formula & space group & system & functional & remark & result \\
\hline
interstitial H atom in the vicinity of the a-Al2O3/a-Si3N4 interface & - & within amorphous Si3N4, 2.3 Å off interface 2, attached to 1 N in charge state q = +1, to 1 Si in charge state q = -1 & HSE & one site in one model; this method missed its lab check & Et − Ev (+1/-1), a-Si3N4 2.39 eV; separation between the amorphous Si3N4 conduction-band edge and the +1/-1 trap level, EC − Et 2.06 eV; Et − Ev (+1/-1), a-Al2O3 4.52 eV; separation between the amorphous Al2O3 conduction-band edge and the +1/-1 trap level, EC − Et 0.92 eV \\
reaction Rh(acac)(cod)* → Rh(cyclo[CH2CH2CHCHCH2CHCHCH])(acac)* + H* on Rh(111) precovered with 7.6 O per nm² & - & 1.57 nm² cell, acac: acetylacetonate, cod: 1,5-cyclooctadiene & rev-vdW-DF2 & the layer has a lower arrangement that the search missed; the layer rearranges into a higher form than its reference, and a lower one may exist; the search may have missed a lower arrangement of the layer & d(C–H) at the transition state for the bond being cleaved 1.59 angstrom; imaginary frequency of the transition state (magnitude, rigid slab) 248 cm^-1; net Bader charge of the adsorbate at the transition state 0.48 e; ΔE_ZPE‡ for the forward reaction -0.20 eV \\
the reaction HCOOH* → COOH* + H* on Ir(111) precovered with 2.5 Me-amd per nm² & - & 1.61 nm² cell, Me-amd: N,N'-dimethylacetamidinate & harmonic transition-state theory on r2SCAN+rVV10//rev-vdW-DF2 & the same calculation in rev-vdW-DF2 missed its lab check on clean surfaces' barriers; any barrier to entering the layer is left out & common logarithm of the reaction probability per surface collision from the gas phase at 300 °C, layer blocking not included -0.8 \\
clean (0001) surface of ruthenium & - & band of the skeletal bend at N bonded to two C and two Ru (mixed with the rock of CH3 bonded to N; skeletal bend at N bonded to two C, Ru and Ti; the higher in wavenumber of 2 such; 2 modes per cell) at the reacting site after the step Ti(NMe2)4 → Ti(NMe2)3* + NMe2*, computational cell 1.0 nm² in area & r2SCAN+rVV10 & not checked against measurements; the product may have lower forms & IR intensity per cell with the field normal to the surface 3.0 km/mol \\
Cu & Fm-3m & solute Pd on the (111) surface, substitutional Pd in the Cu edge row of a close-packed step (type B, triangular microfacet), Pd–Pd spacing 7.6 Å along the step, unreconstructed vicinal (332) with 11.7 Å terraces & GGA-PBEsol & converged only to about 0.04 eV & change in work function (Φ − Φ_clean) 0.06 eV \\
fluorine-passivated wurtzite ZnO(10-10) with 11.9 fluorine atoms per nm² & - & ligand transfer F* + B(NMe2)3 → NMe2* + BF(NMe2)2, which hands NMe2 to a top Zn atom (originally bonded to 4 F and 1 O), periodic surface cell, 1.34 nm² in area & RPBE//r2SCAN+rVV10 & r2SCAN+rVV10 missed its lab check on barriers; other bonds change too; the path was followed in a higher electronic state; the product has a lower form; the surface is metastable, as it has a lower form & effective activation energy Ea,eff (largest uphill climb from any state to a later one, desorption included) 2.01 eV \\
Si3H8* + Br* → SiH3SiH2SiH2* + HBr* step on Si-terminated MoSi2(112) (tetragonal phase) at 6.5 nm⁻² Br precoverage & - & slab area 1.24 × 10⁻¹⁴ cm² per cell & rev-vdW-DF2 & this method missed its lab check on clean surfaces' barriers; the layer has a lower arrangement that the search missed; the barrier may be too high, as the path starts above the reactants' lowest state; the surface itself rearranges; the layer rearranges into a higher form than its reference, and a lower one may exist & ΔEa,app (covered − clean), with gas-phase reference states 1.70 eV \\
the reaction Ni(iPr-amd)2* → Ni(CH3CH(CH2)NC(CH3)NCH(CH3)CH3)(iPr-amd)* + H* on Al/Ni-terminated NiAl(110) precovered with 1.8 CH3CH(CH2)CH3 per nm² & - & 1.64 nm² cell, iPr-amd: N,N'-diisopropylacetamidinate & rev-vdW-DF2 & - & d(C–H) at the transition state for the bond being cleaved 1.58 angstrom; imaginary frequency of the transition state (magnitude, rigid slab) 1049 cm^-1; net Bader charge of the adsorbate at the transition state -1.05 e; ΔE_ZPE‡ for the forward reaction -0.16 eV \\
La-for-Cu substitution in amorphous Cu50Ta50 & - & site average & RPBE on r2SCAN geometries & not checked against measurements; a learned potential made the glass; only 2 sites gave a value & ΔE_sub, reference: bulk La, bulk Cu 2.18 eV \\
4H-SiC & - & Mg_Si-Mg_Si associate, h and k Si sites, moment 2 μB for q = 0 and 3 μB for q = -1, metastable structure for q = -1 & HISS & the spin is unsure; may be a broken-symmetry spin state; from an extrapolated curve; such barriers missed their lab check, and real ones can be far lower & classical hole trapping barrier from configuration-coordinate potential energy curves, defect charge -1 before capture 0.24 eV \\
reaction Al(Me-amd)(CH3)2* → Al(CH3)2* + Me-amd* on Al/Cu-terminated θ-CuAl2(101) & - & Me-amd: N,N'-dimethylacetamidinate & RPBE//rev-vdW-DF2 & - & transition-state level on the energy profile, with the gas-phase reactant as zero 0.31 eV \\
exchange reaction Rh(CH2CHCH2)(CO)2(g) + Ga(CH3)3(g) → Rh(CH3)(CO)2(g) + Ga(CH2CHCH2)(CH3)2(g) & - & - & ωB97X-D3(BJ) & - & reaction entropy ΔSr (298 K, 1 bar) 35.9 J/(mol K); zero-point energy correction to the reaction enthalpy -3.3 kJ/mol \\
amorphous Ga-Zn mixed oxide with a molar Ga-to-Zn ratio of 1:1 & - & Ga atom (bonded to 4 O; 3.30 Å from the defect) at an O vacancy (charge +2; the missing O was bonded to 2 Ga and 1 Zn; nearest metals Ga at 1.9 Å, Zn at 2.0 Å, Ga at 2.7 Å, Ga at 3.3 Å and Zn at 3.4 Å) & HSE06 on r2SCAN geometries & such values missed their lab check; a learned potential made the glass & C_Q (e²qQ/h) of ⁷¹Ga 14.1 MHz \\
clean m-HfO2(001) & - & O atom (bonded to 2 O) of intact adsorbed O3, adsorbed at a surface density of 0.95 × 10¹⁴ per cm² & HSE06 ΔSCF on r2SCAN+rVV10 geometries & not checked against measurements; the surface is metastable, as it has a lower form; at best metastable, as a reacted form is lower; a bond of the surface opens; less sure, as electrons probably drifted into a level that the hole pulls down & oxygen 1s core-level binding-energy shift relative to O bonded to 2 O in gaseous O3 -6.71 eV \\
α-GaN & - & Ga_i-B_Ga associate, charge 0, Cs symmetry, local vibrational mode: the 2nd highest of 4, mostly of atoms other than the defect's B & r²SCAN & - & fractional contribution to the kinetic energy of the mode from one nitrogen atom located 1.32 Å from the defect boron 0.70; fraction of the mode's kinetic energy on a nearby N atom (larger contribution of 2 such atoms) 0.09; fraction of the mode's kinetic energy on a nearby N atom (smaller contribution of 2 such atoms) 0.09; kinetic energy distribution (KED) fraction for one gallium atom in the vicinity of the defect 0.02 \\
near-interface V_O–F complex for a-Al2O3 on SnO(001) & - & in the SnO, 2.7 Å away from interface 1 & HISS & one site in one model; one charge is only metastable; its depth differs with its charge; the same calculation in HSE06 missed its lab check & ε(+1/0) − E_VBM, SnO 0.99 eV; ε(+1/-1) − E_VBM, SnO 0.92 eV; ε(0/-1) − E_VBM, SnO 0.84 eV \\
bare Co(0001) & - & ordered monolayer of the alkyne C8H6 (R-C≡CH → RCC* + ½ H2, R = phenyl), 4.76 molecules per nm², 2 per cell & BEEF-vdW on rev-vdW-DF2 geometries & this kind of calculation missed its lab check; such changes were mostly too negative & work function change upon coating -1.16 eV \\
corundum (Al2O3) & - & N_i, total spin moment of 1 μB in the +2 charge state and 2 μB in the +1 charge state & r²SCAN & the same atoms are lower as another defect; a lower electronic state was found; from an extrapolated curve; such barriers missed their lab check, and real ones can be far lower & classical activation energy for electron capture at charge +2, from the CC diagram 0.03 eV; classical hole trapping barrier from configuration-coordinate potential energy curves, defect charge +1 before capture 0.17 eV \\
third intermediate in the aqueous cleavage of the Si-Si bond of SiH(NH2)2-SiH3 (a cluster model of silicon-rich nitride) by water & - & 3 further explicit waters, in pure water, associative path; at this point: adduct & ωB97M-V/SMD//B3LYP-D4 & - & Wiberg bond index of the Si–Si bond to the leaving group 0.81; IAO net charge q(Si) of the central atom 1.22 e; IAO partial charge of the leaving silicon atom 0.18 e \\
shorted MIM capacitor with a wurtzite Ga0.67Sc0.33N(0001) dielectric and Pd(111) electrodes & - & monodomain layer 8 cation planes thick, lower-fraction cation ordered into zigzag chains, abrupt junctions, fcc Pd strained to be commensurate with the layer, plane index rising toward the interface P points to & r2SCAN+rVV10 & not checked against measurements & out-of-plane polar cation–anion displacement δz in cation plane 1 0.54 angstrom; out-of-plane polar cation–anion displacement δz in cation plane 2 0.58 angstrom; out-of-plane polar cation–anion displacement δz in cation plane 3 0.58 angstrom; out-of-plane polar cation–anion displacement δz in cation plane 4 0.58 angstrom; out-of-plane polar cation–anion displacement δz in cation plane 5 0.58 angstrom; out-of-plane polar cation–anion displacement δz in cation plane 6 0.58 angstrom \\
InGaZnO4 & P2/m & W_In-Mg_Zn associate, Ga and Zn ordered in rows, charge +1, spin 1, on the In site with 6 O at a mean 2.19 Å, about C1 symmetry, nucleus: O with 1 W at 2.02 Å, 1 Mg at 2.05 Å and 2 In at 2.20 to 2.26 Å, 2.02 Å from the atom with the most spin & r2SCAN on HSE06 geometries & sensitive to the k-mesh & ¹⁷O NQCC 1.77 MHz; site spin magnetisation (Voronoi-cell integration) 0.050 electrons \\
amorphous In-Zn oxide (In:Zn = 5:1) & - & In atom (bonded to 5 O at 2.04 to 2.18 Å), defect-free, quenched sample 6 & HSE06 on r2SCAN geometries & such values missed their lab check, which had only other elements; a learned potential made the glass & indium-115 quadrupolar coupling C_Q -242 MHz \\
PtAl2 & Fm-3m & free-standing 0.83 nm thick (110) film, 4-layer slab at 300 K, current in the [1-10] direction & PBEsol + non-self-consistent spin-orbit coupling on rescaled r2SCAN geometries & not checked against measurements & Sharvin conductance per unit width with EF shifted by -0.2 eV 6.22 G₀/nm; Sharvin conductance per unit width with EF shifted by -0.1 eV 6.68 G₀/nm; Sharvin conductance per unit width with EF shifted by +0.1 eV 6.29 G₀/nm; Sharvin conductance per unit width with EF shifted by +0.2 eV 6.24 G₀/nm \\
low quartz (SiO2) & - & Cu_i-Zr_Si associate, minimum-energy configuration at every charge state & HSE & the supercell may bias an open shell's anisotropy; not checked against measurements & (+2/+1) charge transition level above the VBM at -1.5% hydrostatic volume change 1.504 eV; (+2/+1) charge transition level above the VBM at +1.5% hydrostatic volume change 1.412 eV; CTL (+2/+1) referenced to the valence band edge, -2% in-plane biaxial strain on (001) 1.527 eV; CTL (+2/+1) referenced to the valence band edge, +2% in-plane biaxial strain on (001) 1.373 eV; ε(+2/+1) − E_VBM for the lowest-energy orientation under [100] uniaxial stress at -1% strain 1.483 eV; ε(+2/+1) − E_VBM for the lowest-energy orientation under [100] uniaxial stress at +1% strain 1.477 eV \\